First-principles data

crystal & case & theory & remark & result \\
\hline
H-covered Si(111) surface, apart from the reacting sites & reaction Cl* + H* → HCl(g) (recombinative desorption) at two neighbouring top atoms (Si-Cl and Ge-H), surface cell area 1.15 nm² & r2SCAN+rVV10 & a state with two lone dangling bonds may have a lower, spin-polarized form & zero-point vibrational energy (ZPVE) correction to the reaction energy for forming the separated products -0.07 eV \\
low quartz (SiO₂) & pair made of a substitutional Al impurity at the Si site and a substitutional N impurity at the O site, charge 0, spin 1, about C1 symmetry, nucleus: O with 2 Si at 1.59 to 1.62 Å, 2.61 Å from the atom with the most spin & PBEsol on HSE06 geometries & - & ¹⁷O isotropic hyperfine coupling constant -8.33 MHz; anisotropic ¹⁷O hyperfine coupling constant b (A∥ = a + 2b) -3.49 MHz; CQ(¹⁷O) -4.69 MHz; N↑ − N↓ in the atom's Voronoi cell 0.049 electrons \\
amorphous In-Zn-O with In:Zn = 1:2 & O atom (neighbours Zn at 2.09 Å (which has 4 O), In at 2.10 Å (5 O), In at 2.12 Å (6 O), Zn at 2.16 Å (4 O); 2.45 Å from the defect) at an O vacancy holding one H (charge -1; as H on metal; the missing O was bonded to 1 In and 2 Zn; nearest metals Zn at 1.8 Å, Zn at 2.0 Å, In at 2.2 Å, In at 3.2 Å and Zn at 3.3 Å) & r2SCAN meta-GGA & not checked against measurements; a learned potential made the glass; it may ionize in a larger cell; metals trap two of the electrons, and in HSE06 such forms are almost never as stable as charge +1; without the cell's charged background, about 0.2 eV higher per unit of positive charge; with the core hole its sign may differ & O 1s binding energy shift without final-state effects, relative to the O average in the defect-free film 0.41 eV; O 1s binding energy shift without final-state effects, relative to the same atom in the absence of the defect 0.47 eV \\
Rh atom inserted into amorphous Al₂O₃ & q = -1 e, Fermi level in mid-gap, arithmetic mean over the global-minimum sites of the cells & HSE06 on r2SCAN geometries & not checked against measurements; a learned potential made the glass & dissolution energy with respect to a free Rh atom -0.48 eV \\
N solute at the Σ19(116)[11̄0] symmetric tilt GB in bcc Mo & at interstitial sites, 3.27 atoms nm⁻² of solute & PBEsol + Landauer transport & the same calculation in r2SCAN missed its lab check on pure metals' clean boundaries; may not be converged; the boundary changed form in its last relaxation & solute-induced increase in specific grain boundary resistance 0.125 fΩ m²; area-specific resistance 0.945 fΩ m²; ⟨R⟩, average electron reflection probability 54.6 %; specific Landauer conductance (per unit area) 0.5780 ×10¹⁵ S/m² \\
monoclinic Ga₂O₃ & substitutional N impurity at the O site, O sublattice position coordinated by 3 Ga atoms, mean separation 1.91 Å, total spin magnetization 1 μB (charge state +2), 0 μB (charge state +1), metastable state of the +1 defect & HISS & the host also self-traps holes; such barriers missed their lab check, and real ones can be far lower & classical h⁺ capture barrier (CCD curve crossing, q_initial = +1) 0.10 eV; nonradiative hole capture barrier in the Marcus approximation, charge state +1 before capture 0.12 eV \\
pristine amorphous HfO₂ surface & ligand transfer O* + COF2 → O-COF* + F*, which hands F to a top Hf atom (originally bonded to 5 O), surface unit cell of 1.19 nm² & r2SCAN+rVV10 & one patch of a glass that a learned potential made & ΔE_ZPE for the barrier measured from the adsorbed state -0.01 eV; zero-point contribution to the energy of the transition state above the separated reactants 0.06 eV; zero-point energy change upon adsorption prior to reaction 0.07 eV; change in zero-point energy from the separated reactants to the product 0.06 eV \\
hydrogenated amorphous silicon carbonitride (SiCN:H) with 21% H (modelled as Si46N32C26H28) & one H2O molecule, at one cell's bottleneck, in a ring of 9 Si, 4 C and 5 N atoms, centred 1.42 Å from the nearest atom of the undisturbed glass, closest contact H to H 1.71 Å & transition-state theory on r2SCAN+rVV10 & not checked against measurements; the glass is a bond-switching model; may hold only below about 10^1 Pa; for the intact gas, which may also react with the glass; uncertain by an order of magnitude or more; a real film may be far more permeable & log10 permeability coefficient (mol m⁻¹ s⁻¹ Pa⁻¹) for that cell at 25 °C, dilute gas -38.6 \\
Mg-V co-doped wurtzite AlN with 8.33% Mg and 4.17% V on the cation sites & unstressed, disorder represented by a single Al₄₂Mg₄V₂N₄₈ quasirandom cell & r2SCAN+rVV10 & this method missed its lab check & high-frequency dielectric constant perpendicular to the c axis 4.52; εzz^∞ (z ∥ c) 4.75 \\
gas-phase dissociative ionization e⁻ + CF3COMe → CF3CO + CH3⁺ + 2 e⁻ & parent molecule: 1,1,1-trifluoroacetone & B2GP-PLYP-D3(BJ)//ωB97X-D3(BJ) & this method's mean absolute error is over its lab check's limit & thermodynamic threshold (T = 0 K) 13.48 eV \\
reactant complex of the gas-phase oxidative addition Rh(acac) + SiH2Cl2 → RhH(SiHCl2)(acac) & triplet; acac: acetylacetonate & r2SCAN-D4//ωB97X-D3(BJ) & not checked against measurements; a ground state's spin is unsure & enthalpy change from the free reactants at 298 K -121.2 kJ mol⁻¹ \\
Mg-Zr co-doped wurtzite GaN with 8.33% Mg and 8.33% Zr on the cation sites & (0001) film, -2% biaxial strain, one Ga₄₀Mg₄Zr₄N₄₈ SQS & DFT (PBEsol) & not checked against measurements & a-axis lattice constant 3.172 Å; c-axis lattice parameter 5.271 Å \\
(111)-oriented bixbyite In₂O₃ with a clean surface & ligand transfer O* + BBr3 → O-BBr2* + Br*, which hands Br to a top In atom (originally bonded to 5 O), surface unit cell of 1.78 nm² & transition-state theory on rev-vdW-DF2//r2SCAN+rVV10 & not checked against measurements; a higher saddle may lie on the way; the barrier may be largely the molecule's release from another site; the ligand ends on another atom; the saddle covers only a later part of the step & log10 of the kinetic constant in s⁻¹ for the adsorbed molecule passing over the barrier at 150 °C 2.5; log10 of the kinetic constant in s⁻¹ for the adsorbed molecule passing over the barrier at 250 °C 4.6; log10 of the kinetic constant in s⁻¹ for the adsorbed molecule passing over the barrier at 350 °C 6.0 \\
amorphous Ga-Zn-O with Ga:Zn = 2:1 & H atom (of a hydroxyl; nearest O at 0.985 and 1.81 Å; its O has Ga at 1.92 Å (which has 4 O), Zn at 2.01 Å (4 O), Zn at 2.18 Å (4 O)) at interstitial H (charge +1; as a hydroxyl; nearest metals Ga at 2.4 Å, Zn at 2.5 Å, Ga at 2.7 Å, Ga at 2.8 Å and Zn at 2.8 Å) & HSE06 on r2SCAN geometries & such values missed their lab check, which had only other elements; a learned potential made the glass & electric quadrupole coupling constant C_Q of the ²H nucleus 0.234 MHz; electric-field-gradient (EFG) asymmetry η 0.06 \\
decomposition of adsorbed SiH₃N(CH₃)₂ to adsorbed N(CH₃)₂ and SiH₃ over Ni/Si-terminated NiSi(111) with 2.6 preadsorbed silicon atoms per square nanometer & 1.16 nm² surface supercell & rev-vdW-DF2 & - & length of the breaking N-Si bond in the transition state 2.02 Å; TS imaginary mode frequency with a frozen slab (absolute value) 207 cm⁻¹; net Bader charge of the adsorbate at the transition state -0.30 e; zero-point energy correction to the forward activation energy -0.04 eV \\
Rh(211) surface with an ethylcyclopentadienyl adlayer & 1.78 nm² surface supercell & rev-vdW-DF2 & - & φ (coverage 2.2 nm⁻²) 3.75 eV; mean net charge per adsorbate from Bader analysis, coverage 2.2 per nm² -0.23 e; φ (coverage 2.8 nm⁻²) 3.66 eV; mean net charge per adsorbate from Bader analysis, coverage 2.8 per nm² -0.25 e; φ (coverage 3.4 nm⁻²) 3.63 eV; mean net charge per adsorbate from Bader analysis, coverage 3.4 per nm² -0.27 e \\
InGaZnO₄ in a low-density amorphous state at 5.53 g/cm³ & O atom (neighbours Ga at 1.82 Å (which has 4 O), Ga at 1.86 Å (4 O), Zn at 2.02 Å (4 O); 2.41 Å from the defect) at an O vacancy (charge +2; the missing O was bonded to 3 Ga and 1 Zn; nearest metals Ga at 2.1 Å, Zn at 2.3 Å, Ga at 2.4 Å, Ga at 2.4 Å and Ga at 3.1 Å) & HSE06 on r2SCAN geometries & such values missed their lab check; a learned potential made the glass & ¹⁷O quadrupole coupling C_Q (eQV_zz/h) 5.76 MHz; electric-field-gradient (EFG) asymmetry η 0.58 \\
overlayer of N atoms on C49-TiSi₂(021) (Si termination, a < c < b) & 1.36 nm² surface supercell & rev-vdW-DF2 & the surface itself rearranges; lies above a mixture of thinner and denser layers in rev-vdW-DF2; may be far too high, as forms that rebuild the surface were set aside & φ (coverage 11.8 nm⁻²) 4.77 eV; mean net charge per adsorbate from Bader analysis, coverage 11.8 per nm² -2.01 e; φ (coverage 14.7 nm⁻²) 5.13 eV; mean net charge per adsorbate from Bader analysis, coverage 14.7 per nm² -1.98 e \\
thermal ALD of WSi2 on Si-terminated tetragonal WSi2(112) from WCl6, then SiH2Cl2 & doses: 10 Pa for 2 s then 100 Pa for 10 s, with 5 s purges & a mean-field microkinetic model on optB88-vdW//rev-vdW-DF2 (worse than guessing on published processes) & this model missed its lab check; some by-products' volatility is assumed; saturation is unsure, as dense layers rebuild the surface; no growth of WSi2, with solid WCl4 favoured; that may be false, as this functional puts deposition too far uphill & net growth per cycle of silicon at a deposition temperature of 100 °C 0.00 atoms/nm²; net growth per cycle of tungsten at a deposition temperature of 100 °C 0.00 atoms/nm² \\
Ru(EtCp)2 adsorbed on bare RuO2(110) & undissociated, 0.85 molecules/nm² & rev-vdW-DF2 & - & shortest adsorbate–surface H–Ru distance 1.96 Å \\
HCl on OH-terminated 4H-SiC(0001), all top-layer Si dangling bonds capped by OH & undissociated, 1.02 molecules/nm² & RPBE-D3//r2SCAN+rVV10 & not checked against measurements; an idealized termination & adsorbate binding energy Eb (more negative = stronger binding) -0.29 eV \\
gas-phase dissociative electron attachment e⁻ + Hdmap → dmap + H⁻ & parent molecule: 1-dimethylamino-2-propanol, dmap: 1-dimethylamino-2-propoxyl radical & CCSD(T)//ωB97X-D3(BJ) & not checked against measurements & thermodynamic threshold (T = 0 K) 3.81 eV \\
alpha-Al₂O₃ & pair made of a substitutional C impurity at the Al site and a substitutional C impurity at the O site, charge +3, C1 symmetry, local vibrational mode: the 3rd highest of 4, shared by the defect's C and C & r2SCAN meta-GGA & its lab check passed, but had no case like this; the structure may be metastable in r2SCAN & harmonic isotopic shift Δν of the doubly labelled ¹³C₂ defect relative to the ¹²C₂ defect -23.0 cm⁻¹ \\
CHC_ad → CH_ad + Cad step on the Al-terminated γ-TiAl(110) slab & - & optB88-vdW//rev-vdW-DF2 & the same calculation in rev-vdW-DF2 missed its lab check & activation energy from the adsorbed reactant 0.86 eV \\